First-principles data

| crystal | system | theory | remark | result |
|---|---|---|---|---|
| gas-phase conversion of SiCl4 to SiCl3NHN(CH3)2 via protonolysis by (CH3)2NNH2 with release of HCl | - | CCSD(T)//ωB97X-D3(BJ) | the same calculation in ωB97M-V missed its lab check on activation energies | ΔH‡ (298 K, singlet path, vs. separated reactants) 70.5 kJ mol⁻¹ |
| gas-phase ligand exchange MoO2(acac)2 + SiH(CH3)3 → MoH(O)2(acac) + Si(CH3)3(OC(CH3)(CHC(CH3)(O))) | acac: acetylacetonate | PW6B95-D3(BJ)//ωB97X-D3(BJ) | not checked against measurements; part of the path wasn't followed, so the barrier may be higher | ΔH‡ (298 K, singlet path, vs. separated reactants) 124.9 kJ mol⁻¹ |
| gas-phase conversion of Ga(CH3O)(CH3)2 to Ga(CH3O)2(CH3) via protonolysis by CH3OH with release of CH4 | - | r2SCAN-D4//ωB97X-D3(BJ) | the same calculation in ωB97M-V missed its lab check on activation energies | ΔH‡ (298 K, singlet path, vs. separated reactants) 30.5 kJ mol⁻¹ |
| gas-phase conversion of Ru(OH)F4 to Ru(OH)2F3 via protonolysis by H2O with release of HF | - | PBE0-D3(BJ)//ωB97X-D3(BJ) | the same calculation in ωB97M-V missed its lab check on activation energies; the saddle lies below the separated products | enthalpic barrier on the quartet potential energy surface at 298 K with respect to infinitely separated reactants -53.0 kJ mol⁻¹ |